{"compound": "IrCaKH6", "space_group": "F-43m, cubic", "method": "DFT-r2SCAN", "volume [Å³ per atom]": 11.8}
{"compound": "LaNiH4", "space_group": "Cmcm", "method": "DFT-r2SCAN", "volume [Å³ per atom]": 9.5}
{"compound": "ZrIn2S4Cl2", "space_group": "C2/m, monoclinic", "method": "r²SCAN+rVV10", "volume [Å³ per atom]": 23.9}
{"compound": "Pt6Si", "space_group": "P4/mmm, tetragonal", "method": "DFT-r2SCAN", "volume [Å³ per atom]": 15.4}
{"compound": "ilmenite CdSnO3", "space_group": "R-3", "method": "DFT-r2SCAN", "volume [Å³ per atom]": 13.0}
{"compound": "LuTlSe2", "space_group": "R-3m, rhombohedral", "method": "r²SCAN+rVV10", "volume [Å³ per atom]": 27.4}
{"compound": "LuLiF4", "space_group": "I4_1/a, tetragonal", "method": "DFT-r2SCAN", "volume [Å³ per atom]": 11.4}
{"compound": "RhTeCl", "space_group": "C2/m, monoclinic", "method": "r²SCAN+rVV10", "volume [Å³ per atom]": 23.9}
{"compound": "In4CdI2Br4", "space_group": "P4/mnc, tetragonal", "method": "r²SCAN+rVV10", "volume [Å³ per atom]": 32.3}
{"compound": "PdSrN", "space_group": "P6_3/mmc, hexagonal", "method": "DFT-r2SCAN", "volume [Å³ per atom]": 16.9}
{"compound": "La2CaO3Te", "space_group": "C2/m, monoclinic", "method": "DFT-r2SCAN", "volume [Å³ per atom]": 20.6}
{"compound": "Pb3CN2S2", "space_group": "C2/m, monoclinic", "method": "r²SCAN+rVV10", "volume [Å³ per atom]": 22.1}